First-principles data

amorphous HfO2 film surface with an areal OH density of 6.7/nm², trimethylgallium adsorbed, 1.19 nm² cell by ωB97M-V//r2SCAN+rVV10 (remark: not checked against measurements; one patch of a glass that a learned potential made) -> molecular adsorption energy (negative if bound) -1.13 eV
a-Si3N4 surface bearing 4.3 NH2 groups and 4.3 NH groups per nm², tricarbonyl(trimethylenemethane)ruthenium adsorbed on a full inhibitor layer of 2,2,6,6-tetramethyl-3,5-heptanedione (enol) (bound by Hthd + NH2* → C11H19O2* + NH3; 1.7 per nm²), less one molecule per cell,, 1.16 nm² cell by HSE06-D3(BJ)//r2SCAN+rVV10 (remark: not checked against measurements; one patch of a glass that a learned potential made; the reference layer relaxed to a lower form; the slab has a lower form) -> molecular adsorption energy (negative if bound) -0.79 eV
bare Mo(110), bis(cyclopentadienyl)dihydridomolybdenum adsorbed on a full inhibitor layer of acetylacetone (enol) (bound by Hacac → C5H7O2* + ½ H2; 3.3 per nm²), 1.54 nm² cell by rev-vdW-DF2//r2SCAN+rVV10 (remark: not checked against measurements) -> molecular adsorption energy (negative if bound) -0.53 eV
bare Co(0001), bis(ethylcyclopentadienyl)ruthenium adsorbed on a full inhibitor layer of acetic acid (bound by AcOH → C2H3O2* + ½ H2; 6.8 per nm²), 1.47 nm² cell by optB88-vdW//r2SCAN+rVV10 (remark: not checked against measurements) -> molecular adsorption energy (negative if bound) -0.79 eV
bare Ru(0001), methoxo(methyl)bis(methylcyclopentadienyl)hafnium adsorbed on a full inhibitor layer of trimethoxy(propyl)silane (bound by Si(nPr)(OMe)3 → SiC6H15O3* + ½ H2; 1.9 per nm²), less one molecule per cell,, 1.57 nm² cell by optB88-vdW//r2SCAN+rVV10 (remark: not checked against measurements) -> molecular adsorption energy (negative if bound) -1.59 eV
amorphous SiO2 film surface with an areal OH density of 4.1/nm², Mo(CO)6 adsorbed on a full inhibitor layer of butylphosphonic acid (bound by BuPO3H2 + OH* → PC4H10O3* + H2O; 3.4 per nm²), 1.45 nm² cell by r2SCAN+rVV10 (remark: not checked against measurements; one patch of a glass that a learned potential made; the slab has a lower form) -> molecular adsorption energy (negative if bound) -0.82 eV
hydroxylated monoclinic ZrO2(-111), with 4.5 bridging OH per nm², MoO2Cl2 adsorbed on a full inhibitor layer of acetic acid (bound by AcOH + OH* → C2H3O2* + H2O; 4.5 per nm²), less one molecule per cell,, 1.33 nm² cell by optB88-vdW//r2SCAN+rVV10 (remark: not checked against measurements; includes a rearrangement of the surface) -> molecular adsorption energy (negative if bound) -1.91 eV
pristine W(110), benzoic acid adsorbed, 1.13 nm² cell by rev-vdW-DF2//r2SCAN+rVV10 (remark: this method missed its lab check on desorption) -> molecular adsorption energy (negative if bound) -3.76 eV
pristine TiN(100), RuO4 adsorbed on a full inhibitor layer of trimethoxy(propyl)silane (bound by Si(nPr)(OMe)3 → SiC5H13O2* + CH3O*; 1.7 per nm²), 1.78 nm² cell by rev-vdW-DF2//r2SCAN+rVV10 (remark: not checked against measurements) -> molecular adsorption energy (negative if bound) -3.04 eV
bare Cu(111), RuO4 adsorbed on a full inhibitor layer of hexafluoroacetylacetone (enol) (bound by Hhfac → C5HO2F6* + ½ H2; 2.7 per nm²), less one molecule per cell,, 1.48 nm² cell by r2SCAN+rVV10 (remark: not checked against measurements) -> molecular adsorption energy (negative if bound) -3.76 eV
amorphous Al2O3 with 7.2 OH per nm², Mo(CO)6 adsorbed on a full inhibitor layer of benzotriazole (bound by benzotriazole + OH* → C6H4N3* + H2O; 3.6 per nm²), less one molecule per cell,, 1.11 nm² cell by r2SCAN+rVV10 (remark: not checked against measurements; includes a rearrangement of the surface; one patch of a glass that a learned potential made; the slab has a lower form) -> molecular adsorption energy (negative if bound) -0.83 eV
Cu2O(100) with a bridging OH density of 5.6 nm⁻², as a model of the native oxide on Cu, tricarbonyl(trimethylenemethane)ruthenium adsorbed on a full inhibitor layer of butanethiol (bound by BuSH + OH* → C4H9S* + H2O; 5.6 per nm²), less one molecule per cell,, 1.43 nm² cell by optB88-vdW//r2SCAN+rVV10 (remark: not checked against measurements) -> molecular adsorption energy (negative if bound) -0.75 eV
(3 NH2 + 1 NH3) per 4 top Al atoms on AlN(0001), aniline adsorbed, 1.00 nm² cell by optB88-vdW//r2SCAN+rVV10 (remark: not checked against measurements; the polar slab has an unscreened field) -> molecular adsorption energy (negative if bound) -0.74 eV
Si0.5Ge0.5(100)-p(2×2) (bare surface, buckled dimers), PCl3 adsorbed, 1.22 nm² cell by HSE06-D3(BJ)//r2SCAN+rVV10 (remark: not checked against measurements; one random arrangement of the alloy) -> molecular adsorption energy (negative if bound) -1.28 eV